First-principles data

When CaBiAsO6 [P312, no. 149] is calculated with SevenNet-0 (machine-learned potential), the Hill shear modulus is 42.04 GPa, the Young's modulus (Voigt–Reuss–Hill average) is 109.7 GPa, the elastic stiffness constant C11 is 202.0 GPa, the elastic stiffness constant C12 is 104.1 GPa, the elastic stiffness constant C13 is 49.53 GPa and the elastic stiffness constant C33 is 104.6 GPa. We ran r2SCAN on Fe [Fm-3m] and found that its N(E) within ~0.2 eV of EF is 0.815 states/eV per atom, its average vF is 4.369 10⁵ m/s and its degree of spin polarisation around EF is -68.03 %. When VPt2SSe5 [P3m1, no. 156] (FM ordering) is calculated with LDA, the N(E) within ~0.4 eV of EF is 0.447 states/eV per atom, the degree of spin polarisation around EF is 59.07 % and the largest local magnetic moment (spin contribution) is 1.344 μB. When Ge4SnSe2Te3 [R-3m] is calculated with optPBE-vdW (remark: doubtful), the electron effective mass m* is 0.12 m_0. We ran HSE06 on K3BSb2 [C2/c, no. 15] and found that its computed lowest direct bandgap is 1.909 eV and its directionally averaged hole effective mass (harmonic mean) is 0.636 m_0. We ran HSE06 on Pb5SnS3Te3 [P3m1, no. 156] (uniaxially strained by -2.4% along [0001]) and found that its computed lowest direct bandgap is 0.695 eV, its E(ε) − E(0) is 2.630 meV atom⁻¹ and its uniaxial stress σ (positive in tension) is -1.129 GPa. We ran HSE06 on Cs2PbZn2S4 [C2/m, no. 12] (biaxially strained by -0.8% in the (001) plane) and found that its computed Eg is 2.39 eV. When MgCu2TiO4 [I-4, no. 82] is calculated with TASK, the computed Eg is 1.09 eV. We ran PBEsol on Cu2ZnSiSe2Te2 [C2, no. 5] and found that its E_f is -0.25 eV/atom. When ordered ZrS1.5Se0.5 [Fmm2, no. 42] is calculated with HSE06+D3(BJ), the lowest Γ-point phonon frequency excluding acoustic modes (imaginary reported as negative) is 97.36 cm⁻¹. When TaPtSe4 [P2/m, no. 10] is calculated with r2SCAN+D3(BJ), the cell volume per atom is 22.7 A^3/atom. We ran r2SCAN on Ga5AlP2Sb4 [C2, no. 5] and found that its lattice constant a is 17.64 Å, its cell length b is 5.922 Å, its lattice parameter c is 5.907 Å, its density is 4.976 g/cm^3, its average nearest-neighbor distance ⟨dNN⟩ is 2.476 Å and its conventional unit cell angle β is 90.03 °.